Simulation summary

ZrSiO4 in I41/amd, S on O's site next to a vacancy of O, in the lowest form on its migration path by PBEsol (remark: not checked against measurements) => relaxation volume at charge +2, Fermi level at the top of the valence band 8.6 Å^3, Ω_rel for q = +2 with EF at the conduction-band minimum 16.8 Å^3
aqueous cleavage of the Ge-H bond of Ge(GeH3)3-H (a cluster model of germanium) by acid hydrolysis with H3O⁺, 3 more waters included explicitly, 1 mol dm⁻³ etchant, proceeds directly with no adduct by r²SCAN-D4/SMD//B3LYP-D4 (remark: this method missed its lab check; ωB97M-V's barriers for Ge and SiGe are far above those from measured etch rates) => Gibbs free energy barrier at 25 °C (largest rise from the reactants or any preceding minimum) 134.6 kJ mol⁻¹, log10(k_Eyring/s⁻¹) per bond at 25 °C with 1 mol/L etchant -10.8
bare Co(0001) surface, ordered monolayer of the sulfonic acid C10H5F17O3S (R-SO3H → RSO3* + ½ H2, R = 1H,1H,2H,2H-perfluorodecyl), surface density 2.72 molecules per nm², 1 in each cell by rev-vdW-DF2 (remark: this kind of calculation missed its lab check) => monolayer thickness (top atom of the uncoated surface to top atom of the molecules, excluding H) 13.1 Å
amorphous In-Zn-O with In:Zn = 1:1, H atom (neighbours Zn at 1.77 Å (which has 3 O), In at 2.00 Å (5 O); nearest O at 2.85 and 2.88 Å) at an O vacancy holding one H (charge +1; as H on metal; the missing O was bonded to 1 In and 3 Zn; nearest metals Zn at 2.0 Å, In at 2.2 Å, Zn at 2.3 Å, In at 3.0 Å and Zn at 3.1 Å) by HSE06 on r²SCAN geometries (remark: such values missed their lab check, which had only other elements; a learned potential made the glass; includes a lasting rearrangement of the glass) => quadrupolar coupling C_Q(²H) 0.040 MHz, EFG tensor asymmetry 0.45
amorphous Ga-Zn-O with Ga:Zn = 5:1, Ga atom (bonded to 4 O; 3.76 Å from the defect) at interstitial H (charge +1; as a hydroxyl; nearest metals Ga at 2.4 Å, Ga at 2.5 Å, Ga at 2.5 Å, Zn at 3.0 Å and Ga at 3.1 Å) by r2SCAN (remark: such values missed their lab check; a learned potential made the glass; the sign means little, as η is near 1) => ⁷¹Ga quadrupole coupling constant (C_Q) -30.2 MHz, EFG tensor asymmetry 0.90
one adsorbed Ir atom at a B-type step (triangular microfacet) of Ir(111) with an alternating Ir–Sn step edge by transition-state theory on RPBE with r²SCAN+rVV10's prefactor (remark: the same calculation in r2SCAN+rVV10 missed its lab check on barriers; the adatom is metastable, as it's lower once it enters or rearranges the surface; the added element's arrangement is assumed; the prefactor is assumed, and may be tenfold off) => exchange-mediated step-descent rate per path, 25 °C 520000 s⁻¹, exchange-mediated step-descent rate per path, 100 °C 1.1e+07 s⁻¹, exchange-mediated step-descent rate per path, 250 °C 3.7e+08 s⁻¹, exchange-mediated step-descent rate per path, 400 °C 2.5e+09 s⁻¹
Ru₂Si in Pnma, #62, unsupported (100) film with a thickness of 0.7 nm, made, 16 atomic layers thick, terminated on each side by Ru 0.18 Å above the next Si plane before relaxation, current in the [010] direction at 300 K by PBEsol + non-self-consistent spin-orbit coupling on rescaled r²SCAN geometries (remark: not checked against measurements; functionals differ widely on its moments) => width-normalized ballistic conductance 6.92 G₀/nm, Sharvin conductance per unit cross section GSh/A 0.766 ×10¹⁵ S/m², conductance per unit cross section relative to bulk in the ballistic limit 1.05, conductivity relative to bulk at the same constant relaxation time 0.760
hydroxylated rutile SnO₂ (110) surface with terminal and bridging OH densities of 4.7 and 4.7 nm⁻² respectively, reaction O-H* + AlMe3 → O-AlMe2* + CH4 (first ligand exchange), 1.29 nm² supercell by HSE06-D3(BJ)//r²SCAN+rVV10 (remark: r2SCAN+rVV10 missed its lab check on barriers; other bonds change too; sensitive to the slab's thickness) => Ea from the adsorbed state 0.15 eV, apparent barrier referenced to separated reactants -1.26 eV, reverse activation barrier measured from the adsorbed final state 1.94 eV, energetic span δE, max(Ej − Ei) with state j after state i, desorption included 0.22 eV
atomic Ta on Al-terminated Al₃Ta(110) with 6.5 Al per nm² preadsorbed, supercell area of 1.4 nm² by rev-vdW-DF2 (remark: an adsorbed state may be short-lived) => shortest Ta-Ta bond length at the adsorbate/surface interface 2.56 Å, nearest surface Al distance from adsorbate Ta 2.70 Å
tetragonal BaTiO₃, scandium on the barium site by DD-RSH-CAM (remark: the perfect host is probably unstable at 0 K; this method missed its lab check on levels) => ZPL position for hole capture by a center of charge 0 3.68 eV, relaxation energy for hole capture in charge state 0 1.16 eV, mean energy of the phonons coupled to hole capture by a centre of charge 0 84 meV, lower bound on the HR factor for hole capture at charge 0 13.7, classical energy barrier for hole capture by multiphonon emission at charge 0 1.38 eV, Eem (radiative h⁺ capture, initial charge 0) 2.52 eV
polar orthorhombic (Pca21) Hf0.5Zr0.5O2 with uncompensated vacancies on 1.56% of the O sites, (111) film at 0% biaxial strain, one quasi-random Hf16Zr16O63 cell, lowest unconstrained path found for polarization reversal in 32 formula units by PBEsol (remark: not checked against measurements; a path that begins at a vacancy wasn't tried) => polarization switching barrier 56.5 meV per formula unit
non-crystalline Sc₂O₃, one H2 molecule by r²SCAN+rVV10 (remark: not checked against measurements; a learned potential made the glass; for the intact gas, which may also react with the glass; in some cells the top is approximate, as no saddle converged, or a lower path may be missing) => median percolation barrier for permeation through 5 glass cells, each measured from the free gas 1.91 eV, activation energy for permeation with ZPE correction (peak of the most favourable route through the glass, measured from the free gas, median across 5 cells) 2.17 eV, diffusion energy barrier ΔE_diff (top of the easiest pathway through the glass, with the lowest-energy site as zero), median value for 5 cells 1.36 eV, diffusion activation barrier ED with zero-point vibrational energy (deepest well to the highest point on the easiest path through the amorphous matrix, median for 5 cells) 1.37 eV